compound & symmetry & theory & lowest optical phonon at the zone centre (negative if imaginary) [cm⁻¹] \\
\hline
CuIrS₂ & C2/m, #12 & PBEsol & 71.85 \\